Simulation summary

| Crystal | Case | Functional | net magnetization [μ_B/atom] |
|---|---|---|---|
| FeNiB | film with its surfaces parallel to the (010) planes, ~8 Å slab cut parallel to the {100} planes of the tetragonal parent structure | r²SCAN | 0.92 |